First-principles data

Compound & Symmetry & Functional & Result \\
\hline
Bi2(O2)F6 & P21/c & DFT (r2SCAN) & magnetic moment per atom 0.0 μB/atom \\
Mg₂MnO₄ & Cmmm, orthorhombic & hybrid DFT (HSE06) & size of the largest magnetic moment inside any manganese atomic sphere 2.67 μ_B \\